First-principles data

Within revPBE, L12 AuPd3 [Pm-3m] is found to have a N(E) within ~0.2 eV of E<sub>F</sub> of 1.291 states/eV per atom.
Li<sub>2</sub>PbHfSe<sub>4</sub> [Pmm2] (under an applied pressure of 3 GPa) was studied in GGA-PBEsol (remark: doubtful: the gap is so narrow that the bands may be crossed or inverted), where its calculated E<sub>gap</sub> equals 0.12 eV.
AgTe<sub>2</sub>Se [I4/mmm] (under uniaxial strain of -1.5% in the [001] direction) was studied in r²SCAN, where its average lateral strain equals 0.455 %.
Within GGA-PBE, Li2TaSbO6 [R3] (at 9 GPa) is found to have a frequency of the lowest Γ-point optical mode (negative values denote imaginary frequencies) of 184.2 cm⁻¹, an average ε<sub>∞</sub> of 4.571, a mean long-wavelength refractive index of 2.138 and a Δn (n<sub>e</sub> − n<sub>o</sub>) of 0.048.
Within GGA-PBEsol, AlB2-type ZrB2 [P6/mmm] (+3.6% uniaxial strain along [11-20]) is found to have a N(E) within ~0.2 eV of E<sub>F</sub> of 0.108 states/eV per atom, an energy relative to the unstrained structure of 20.48 meV per atom and a uniaxial tensile stress (negative in compression) of 18.04 GPa.
NaCuS [P4/nmm] was studied in r²SCAN, where its average electron effective mass equals 0.18 mₑ.
InAl<sub>5</sub>As<sub>6</sub> [Cm] was studied in GGA-PBE, where its calculated direct band gap equals 1.204 eV.
Within PET-OMat-S (machine-learned potential), LaLuO<sub>3</sub> [P3m1] (biaxially strained by -2% in the (0001) plane) is found to have a cell volume per atom of 14.4 Å³/atom.
Within GGA-PBEsol, In<sub>2</sub>GeSiO<sub>7</sub> [Cm] is found to have a cell volume per atom of 12.4 Å³/atom.
TaAsO<sub>5</sub> [Pnma] (sheared by +1.2% between the [100] and [001] axes) was studied in GGA-PBE, where its energy relative to the unstrained structure equals 0.254 meV per atom and its τ equals 0.451 GPa.
Within GGA-PBE, TiTaNbN3 [C2/m] (remark: doubtful: it includes the strain energy of another functional's geometry) is found to have an enthalpy of formation of -1.23 eV atom⁻¹.
Measurements on unstrained H2O (ice, P63/mmc) find an optical gap of 7.4 eV (ultraviolet absorption edge). Within HSE06, H2O [P42nm] (+3.6% uniaxial strain along [001], other dimensions held) is found to have a calculated direct band gap of 7.512 eV.
Within LDA, nitratine (NaNO<sub>3</sub>) is found to have an average electron effective mass of 2.43 mₑ.
Within r²SCAN, AgCrSeTe [R3m] (under an applied pressure of 8 GPa) is found to have a N(E) within ~0.2 eV of E<sub>F</sub> of 0.264 states/eV per atom, a mean magnitude of the group velocity on the Fermi surface of 4.592 10⁵ m/s, a spin polarization near the Fermi level of 94.16 % and a largest on-site spin moment of 3.246 Bohr magnetons.
HgZnSiSe<sub>2</sub>S<sub>2</sub> [P-4] (biaxially strained by +1.5% in the (110) plane) was studied in MACE-MPA-0 (machine-learned potential), where its energy relative to the unstrained structure equals 2.348 meV per atom and its average in-plane stress (tensile positive) equals 0.993 GPa.
Within GGA-PBE, BaSr<sub>2</sub>Ti<sub>3</sub>O<sub>9</sub> [P-3m1] (biaxially strained by +2% in the (0001) plane) is found to have a calculated direct band gap of 1.852 eV.